Calculated properties

compound, case, method, remark, result
second intermediate state on the reaction path for Sc–O bond rupture by HCl in water-solvated Sc(OH)F(H₂O)-OSc(OH)₂(H₂O) (cluster model for Sc₂O₃), "3 further explicit waters, etchant at 1 mol/L, its parts already together, a path on which the metal first binds the new group; at this point: with the bond whole and a new group other than water on the metal", ωB97M-V/SMD//B3LYP-D4, -, WBI of the Sc–O bond to the leaving group 0.19; central Sc atomic charge (IAO) 1.30 e; leaving-oxygen IAO charge -0.69 e; Wiberg bond index of the newly formed Sc–Cl bond 0.66
an isolated pair of neutral Br and Zr atoms, "lowest electronic state found, spin-unrestricted", scalar-relativistic r²SCAN, -, expectation value of the S² operator with the atoms 1.3 Å apart 3.76; expectation value of the S² operator with the atoms 1.4 Å apart 3.76; expectation value of the S² operator with the atoms 1.5 Å apart 1.32; expectation value of the S² operator with the atoms 1.6 Å apart 1.26; expectation value of the S² operator with the atoms 1.8 Å apart 1.27; expectation value of the S² operator with the atoms 2 Å apart 1.35
reduced-density amorphous InGaZnO₄ (ρ = 5.53 g cm⁻³), "O atom (bonded to 2 In, 1 Ga and 1 Zn; 3.73 Å from the defect) (the lower in coupling of 2 such) at interstitial H (charge +1; as a hydroxyl; nearest metals Zn at 2.3 Å, Zn at 2.4 Å, In at 2.5 Å, Ga at 2.7 Å and Ga at 3.4 Å)", r²SCAN, such values missed their lab check; a learned potential made the glass, electric quadrupole coupling constant C_Q of the O-17 nucleus 2.77 MHz; EFG tensor asymmetry 0.36
the Si vacancy on Si-terminated C49 ZrSi2(130), "ideal cut, lowest-energy termination", r²SCAN, not checked against measurements; a lower path may exist; this ideal face wouldn't be stable in equilibrium, "harmonic TST attempt frequency for the hop across [001] 63 THz; magnitude of the imaginary frequency at the saddle point, across [001] 4.0 THz"
gas-phase electron-impact dissociative ionization Y(SiH₃)Cl₂ + e⁻ → SiH₃⁺ + YCl₂ + 2e⁻, -, B2GP-PLYP-D3(BJ)//ωB97X-D3(BJ), not checked against measurements, "Eth (thermochemical, 0 K) 10.40 eV"
adsorbate-free Co(0001), "C atom (in C2H5; bonded to 2 H and C, and to 3 Co of the surface) of reacted AlEt3 (split into C4H10Al (on Co) and C2H5 (on Co)), surface coverage 1.19 nm⁻²", RPBE ΔSCF on r²SCAN+rVV10 geometries, "its lab check passed, but had no case like this; other products may be lower", carbon 1s electron binding energy below the Fermi level after calibration against a single experimental peak 284.22 eV
first intermediate in the aqueous cleavage of the Hf-O bond of Hf(OH)3-OSi(OH)3 (a cluster model of a silicate of Hf) by HF, "3 further explicit waters, etchant at 1 mol/L, a path on which the metal first binds the new group; at this point: with the bond whole and a new group other than water on the metal", B3LYP-D4/C-PCM, -, Hf–O distance to the leaving group 2.041 Å; new-bond length d(Hf–F) 2.015 Å; angle θ between the newly formed bond and the bond to the leaving group (LG) 165 °
amorphous SiO₂ with 4.1 OH/nm², "bis(2,4-dimethylpentadienyl)ruthenium adsorbed on a full inhibitor layer of (dimethylamino)trimethylsilane (bound by SiMe3(NMe2) + H* → SiC3H9* + C2H7N; 2.8 per nm²), 1.45 nm² supercell", transition-state theory on ωB97M-V//r²SCAN+rVV10, not checked against measurements; one patch of a glass that a learned potential made; the slab has a lower form; with estimated vibrations, log10 of the rate constant for non-dissociative desorption in s⁻¹ at 150 °C 11.8